{"compound": "amorphous HfO2 film surface with an areal OH density of 6.7/nm²", "system": "reaction C3H9Si* + H2O → C3H10OSi + H* at a full inhibitor layer of (dimethylamino)trimethylsilane (bound by SiMe3(NMe2) + H* → SiC3H9* + C2H7N; 2.5 per nm²), cell footprint 1.19 nm², gas pressure set to 10 Pa", "method": "transition-state theory on rev-vdW-DF2//r2SCAN+rVV10", "remark": "r2SCAN+rVV10 missed its lab check on layers' densities and losses; a higher saddle may lie on the way; one patch of a glass that a learned potential made; with estimated vibrations", "common logarithm of the forward reaction rate coefficient (per second, from the adsorbed state) at 250 °C": -3.0}
{"compound": "bare Ru(0001) surface", "system": "reaction PhCOOH → C7H5O2* + H* (by C-H scission; PhCOOH = benzoic acid), cell footprint 1.01 nm², gas pressure set to 10 Pa", "method": "transition-state theory on rev-vdW-DF2//r2SCAN+rVV10", "remark": "this method missed its lab check on sticking probabilities; with estimated vibrations", "common logarithm of the forward reaction rate coefficient (per second, from the adsorbed state) at 250 °C": 6.2}